Simulation summary

## Nb3CN2 (No. 187), P at the N position (P_N) (site 2 of 3), 1/16 substitution
r²SCAN results
a: 3.006 angstrom
c lattice constant: 17.32 angstrom
doped-site bond distance d_avg, averaged over the 6 nearest neighbours: 2.363 angstrom
ΔV_atom/V_atom: 2.079 %

## TiSnS2Se2 (No. 156), Sb at the Se position (Sb_Se) (site 3 of 4), 1/16 substitution
r2SCAN+D3(BJ) results
a: 3.610 angstrom
c lattice constant: 24.36 angstrom
doped-site bond distance d_avg, averaged over the 3 nearest neighbours: 2.929 angstrom
ΔV_atom/V_atom: 0.276 %